First-principles data

Pca2₁ Hf₀.₅Zr₀.₅O₂ with 6.25% Ce on the cation sites, biaxially strained (0%) (001) film, single Hf₁₅Zr₁₅Ce₂O₆₄ SQS, coherent polarization reversal, O-crossing path through Pbcm (cation planes traversed) / r2SCAN+rVV10 (remark: this method missed its lab check; real films switch at far lower fields) / intrinsic coercive field for forward switching, from the steepest slope of the energy path: 15.3 MV/cm / backward-switching intrinsic Ec, from the steepest gradient of the energy–polarization path: 15.3 MV/cm
wurtzite Al₀.₇₅Sc₀.₂₅N with 16.7% Y on the cation sublattice, no applied stress, one quasirandom Al₂₈Sc₁₂Y₈N₄₈ supercell, single-domain homogeneous reversal by way of the h-BN-type structure / r²SCAN (remark: the same calculation in r2SCAN+rVV10 missed its lab check; real films switch at far lower fields) / intrinsic coercive field for forward switching, from the steepest slope of the energy path: 15.4 MV/cm / backward-switching intrinsic Ec, from the steepest gradient of the energy–polarization path: 16.7 MV/cm
polar orthorhombic (Pca21) HfO₂ with Ba on 3.12% of the cation sites and compensating vacancies on 1.56% of the O sites, (111) thin film, in-plane biaxial strain +2%, one Hf₃₁BaO₆₃ quasirandom supercell, homogeneous ferroelectric switching with the path passing through the tetragonal polymorph / LDA (remark: the same calculation in r2SCAN+rVV10 missed its lab check; the tetragonal structure is no minimum here, so the path may pass by others; real films switch at far lower fields) / intrinsic coercive field for forward switching, from the steepest slope of the energy path: 13.3 MV/cm / backward-switching intrinsic Ec, from the steepest gradient of the energy–polarization path: 7.6 MV/cm
Pca2₁ ZrO₂ with 18.8% Sn on the cation sites, mechanically free, single SQS configuration Zr₂₆Sn₆O₆₄, uniform polarization flip, spacer layers turn polar and polar layers turn into spacers / r2SCAN+rVV10 (remark: this method missed its lab check; real films switch at far lower fields) / intrinsic coercive field for forward switching, from the steepest slope of the energy path: 7.3 MV/cm / backward-switching intrinsic Ec, from the steepest gradient of the energy–polarization path: 8.5 MV/cm
Pca2₁ HfO₂ with 6.25% Ce on the cation sites, (001) thin film, in-plane biaxial strain -3%, one Hf₃₀Ce₂O₆₄ quasirandom supercell, homogeneous ferroelectric switching with the path passing through the tetragonal polymorph / GGA-PBEsol (remark: the same calculation in r2SCAN+rVV10 missed its lab check; real films switch at far lower fields) / intrinsic coercive field for forward switching, from the steepest slope of the energy path: 17.0 MV/cm / backward-switching intrinsic Ec, from the steepest gradient of the energy–polarization path: 16.5 MV/cm
polar orthorhombic (Pca21) ZrO₂ with Sr on 3.12% of the cation sites and compensating vacancies on 1.56% of the O sites, biaxially strained (-2%) (111) film, single Zr₃₁SrO₆₃ SQS, coherent polarization reversal, O-crossing path through Pbcm (cation planes traversed) / r2SCAN+rVV10 (remark: this method missed its lab check; real films switch at far lower fields) / intrinsic coercive field for forward switching, from the steepest slope of the energy path: 13.4 MV/cm / backward-switching intrinsic Ec, from the steepest gradient of the energy–polarization path: 15.0 MV/cm
Ga/F co-substituted polar orthorhombic ZrO₂, Ga at 12.5% of the cation sublattice and F at 6.25% of the anion sublattice, zero stress, single Zr₂₈Ga₄O₆₀F₄ SQS, homogeneous polarization switching via Pbcm, O ions crossing the cation planes / r2SCAN+rVV10 (remark: this method missed its lab check; real films switch at far lower fields) / intrinsic coercive field for forward switching, from the steepest slope of the energy path: 11.5 MV/cm / backward-switching intrinsic Ec, from the steepest gradient of the energy–polarization path: 12.2 MV/cm
ZrO₂:(La,Ta) in the polar Pca2₁ phase, on 12.5% and 12.5% of cation sites respectively, fully relaxed, one Zr₂₄La₄Ta₄O₆₄ SQS, uniform switching through the tetragonal P4_2/nmc structure / LDA (remark: the same calculation in r2SCAN+rVV10 missed its lab check; the polar phase is strongly distorted; real films switch at far lower fields) / intrinsic coercive field for forward switching, from the steepest slope of the energy path: 6.0 MV/cm / backward-switching intrinsic Ec, from the steepest gradient of the energy–polarization path: 5.9 MV/cm
Hf₀.₅Zr₀.₅O₂:(Ca,W) in the polar Pca2₁ phase, on 6.25% and 6.25% of cation sites respectively, fully relaxed, one Hf₁₄Zr₁₄Ca₂W₂O₆₄ SQS, uniform switching through the tetragonal P4_2/nmc structure / r²SCAN (remark: the same calculation in r2SCAN+rVV10 missed its lab check; real films switch at far lower fields) / intrinsic coercive field for forward switching, from the steepest slope of the energy path: 7.3 MV/cm / backward-switching intrinsic Ec, from the steepest gradient of the energy–polarization path: 7.0 MV/cm
polar orthorhombic (Pca21) Hf0.5Zr0.5O2 with In on 12.5% of the cation sites and Nb on 12.5% of the cation sites, stress-free, one quasi-random Hf12Zr12In4Nb4O64 cell, uniform polarization reversal with oxygen crossing the cation planes, through Pbcm / r²SCAN (remark: the same calculation in r2SCAN+rVV10 missed its lab check; real films switch at far lower fields) / intrinsic coercive field for forward switching, from the steepest slope of the energy path: 16.6 MV/cm / backward-switching intrinsic Ec, from the steepest gradient of the energy–polarization path: 15.3 MV/cm
polar orthorhombic (Pca21) ZrO2 with Ti on 9.38% of the cation sites, stress-free, one quasi-random Zr29Ti3O64 cell, uniform polarization reversal with oxygen crossing the cation planes, through Pbcm / LDA (remark: the same calculation in r2SCAN+rVV10 missed its lab check; real films switch at far lower fields) / intrinsic coercive field for forward switching, from the steepest slope of the energy path: 13.3 MV/cm / backward-switching intrinsic Ec, from the steepest gradient of the energy–polarization path: 13.4 MV/cm
HfO₂ in the polar orthorhombic Pca2_1 phase, (011) film, ε_biax = -3%, homogeneous ferroelectric switching with a tetragonal intermediate structure / GGA-PBEsol (remark: the same calculation in r2SCAN+rVV10 missed its lab check; real films switch at far lower fields) / intrinsic coercive field for forward switching, from the steepest slope of the energy path: 17.3 MV/cm / backward-switching intrinsic Ec, from the steepest gradient of the energy–polarization path: 17.0 MV/cm